DFT results

HSE predicts that a complex of one oxygen vacancy and one added fluorine atom near the boundary between an amorphous Al₂O₃ film and bixbyite-phase In₂O₃(001) (5.2 angstroms inside the Al₂O₃ (amorphous) from interface 1) (remark: one site in one model; the defect moves or rebonds away from this site; includes a wider rearrangement of the stack; not checked against measurements) has a binding energy (positive if bound) relative to interstitial F 5.2 Å into the amorphous Al2O3 (Fermi level at the CBM of bixbyite In2O3) of 3.69 eV.